ordered Al0.5Ga0.5N (P3m1) was studied in PBEsol, where its volume equals 10.9 Å³/atom.